Calculated properties

- Bi2Cr3O8 in P63mc, hexagonal: r2SCAN+U magnetisation μ0M 0.52 T, P(EF) 100 %
- NiMnI4 in R-3m, rhombohedral: r2SCAN+U+rVV10 magnetisation μ0M 0.18 T
- Ba2PdAmO6 in Fm-3m, cubic: r2SCAN meta-GGA magnetisation μ0M 0.40 T, P(EF) 100 %
- Rh2AsO6 in P42/mnm, tetragonal: r2SCAN meta-GGA magnetisation μ0M 0.13 T, P(EF) -47 %